Calculated properties

- baddeleyite-type HfO2, complex formed by Ba incorporated on the Hf sublattice and Ta incorporated on the Hf sublattice (Ba_Hf–Ta_Hf), charge state -1: DFT (r2SCAN) net atomic charge from Bader analysis for one O atom 1.3 Å from the center of the defect -1.24 e, net atomic charge from Bader analysis for one O atom 1.5 Å from the center of the defect -1.22 e, net atomic charge from Bader analysis for one O atom 2.4 Å from the center of the defect -1.26 e, net atomic charge from Bader analysis for one O atom 2.6 Å from the center of the defect -1.35 e, net atomic charge from Bader analysis for one O atom 2.9 Å from the center of the defect -1.27 e, net atomic charge from Bader analysis for one O atom 3.0 Å from the center of the defect -1.33 e
- hydroxylated w-ZnO(10-10), 3.0 OH_t + 3.0 OH_b + 3.0 H2O per nm², surface O atom (bonded to Zn, and to Si of the adsorbate; accepting an H bond from O; 0.1 Å below the adsorbate-free surface's top heavy atom) beside the adsorbed product of the step O-H* + SiH(NMe2)3 → O-SiH(NMe2)2* + HNMe2, coverage = 0.75/nm2: r2SCAN on r2SCAN+rVV10 geometries (remark: the product may have lower forms) Bader atomic charge q(O) in the electronic ground state -1.50 e, Bader charge of O with the core hole (hole charge included) -0.88 e
- baddeleyite (ZrO2), complex formed by C incorporated on the O sublattice and Ti incorporated on the Zr sublattice (C_O–Ti_Zr), charge +2, on the O site with 3 Zr at 2.05 to 2.16 Å, atom: O with 1 C at 1.49 Å, 2 Zr at 2.21 to 2.22 Å and 1 Ti at 2.34 Å, 1.5 Å from the defect: DFT (r2SCAN) ground-state q_Bader(O) -1.22 e, Bader charge difference Δq of O (defective minus pristine crystal) 0.08 e
- α-SiO2(0001) (quartz) with 9.7 geminal Si–OH groups per nm², surface O atom (bonded to Si, and to Si of the adsorbate; accepting an H bond from O; 0.1 Å above the adsorbate-free surface's top heavy atom) beside the adsorbed product of the step O-H* + SiH3(NiPr2) → O-SiH3* + HNiPr2, coverage = 0.70/nm2: r2SCAN on r2SCAN+rVV10 geometries (remark: the product may have lower forms) Bader atomic charge q(O) in the electronic ground state -1.63 e, Bader charge of O with the core hole (hole charge included) -0.92 e
- alpha-quartz GeO2 (space group P3121, #152), Hf incorporated on the Ge sublattice (Hf_Ge), charge state 0: DFT (r2SCAN) avg. Bader charge (4 O sites, 1.9 Å from defect center) -1.25 e, avg. Bader charge (2 O sites, 3.3 Å from defect center) -1.27 e, avg. Bader charge (4 Ge sites, 3.3 Å from defect center) 2.51 e, avg. Bader charge (2 O sites, 3.4 Å from defect center) -1.26 e, avg. Bader charge (2 O sites, 3.7 Å from defect center) -1.26 e, net atomic charge from Bader analysis for one O atom 4.1 Å from the center of the defect -1.26 e
- hexagonal La2O3 (space group P-3m1), F on O's site next to Si on La's site, charge 0, on the O site with 4 La at 2.37 to 2.45 Å: DFT (r2SCAN) avg. Bader charge (2 O sites, 4.0 Å from defect center) -1.37 e, net atomic charge from Bader analysis for one O atom 4.1 Å from the center of the defect -1.44 e, avg. Bader charge (2 La sites, 4.1 Å from defect center) 2.07 e, avg. Bader charge (2 La sites, 4.6 Å from defect center) 2.09 e, avg. Bader charge (2 La sites, 5.4 Å from defect center) 2.08 e
- hafnon (HfSiO4), Cu incorporated on the Hf sublattice (Cu_Hf), charge state -3: DFT (r2SCAN) avg. Bader charge (4 O sites, 2.2 Å from defect center) -1.48 e, avg. Bader charge (4 O sites, 2.5 Å from defect center) -1.49 e, avg. Bader charge (2 Si sites, 3.0 Å from defect center) 3.22 e, avg. Bader charge (4 Hf sites, 3.5 Å from defect center) 2.73 e, net atomic charge from Bader analysis for one Si atom 3.6 Å from the center of the defect 3.20 e
- bare a-Al2O3, O atom (bonded to C, and to Al of the surface) of intact adsorbed acetylacetone (enol), coverage = 0.90/nm2: r2SCAN on r2SCAN+rVV10 geometries (remark: one small patch, and a learned potential made the glass; at best metastable, as a reacted form is lower) Bader atomic charge q(O) in the electronic ground state -1.38 e, Bader charge of O with the core hole (hole charge included) -0.78 e, change in adsorbate Bader electron population from the ground state to the core-hole state (overestimates electron transfer) 0.11
- bixbyite In2O3 (space group Ia-3, #206), complex formed by Al incorporated on the In sublattice and Zr incorporated on the In sublattice (Al_In–Zr_In), charge +1, on the In site with 6 O at 2.18 Å and the In site with 6 O at 2.13 to 2.23 Å, atom: O with 1 Al at 2.03 Å, 1 Zr at 2.08 Å and 2 In at 2.30 to 2.32 Å, 2.0 Å from the defect: DFT (r2SCAN) ground-state q_Bader(O) -1.40 e, Bader charge difference Δq of O (defective minus pristine crystal) -0.11 e
- C-type Y2O3, complex formed by F incorporated on the O sublattice and Zr incorporated on the Y sublattice (F_O–Zr_Y), charge state -2, at the Y site coordinated by 6 O at 2.25–2.33 Å: DFT (r2SCAN) (remark: the ground state's spin is unsure) net atomic charge from Bader analysis for one O atom 4.0 Å from the center of the defect -1.44 e, net atomic charge from Bader analysis for one Y atom 4.2 Å from the center of the defect 2.23 e, net atomic charge from Bader analysis for one O atom 4.8 Å from the center of the defect -1.46 e, net atomic charge from Bader analysis for one Y atom 5.0 Å from the center of the defect 2.09 e, net atomic charge from Bader analysis for one Y atom 5.4 Å from the center of the defect 2.20 e